Simulation summary

| Crystal | Symmetry | Case | Method | Remark | Result |
|---|---|---|---|---|---|
| GeSi9C2 | Pmm2 | Pb substituting for Si (site 2 of 9), 1 in 36 | r2SCAN+SOC | doubtful: it includes the strain energy of another functional's geometry | substitutional energy 2.19 eV |
| rhombohedral Ru2PtNiAl4 | #166 | (11-20) surface, 6.3 Å film | r2SCAN+rVV10 | - | surface energy γ 2.29 J m-2 |
| Nb2Fe3Co | R-3m | Au substituting for Co, 1 in 4 | r²SCAN | - | DOS within ~0.4 eV of EF 1.047 states/eV per atom; DOS spin polarization near EF 9.39 %; cell spin magnetic moment 35.62 Bohr magnetons; largest local spin magnetic moment μ_spin 2.659 Bohr magnetons |
| GdSeO3Cl | Pnma | - | rMS-RPBEl | - | largest local spin magnetic moment μ_spin 6.812 Bohr magnetons |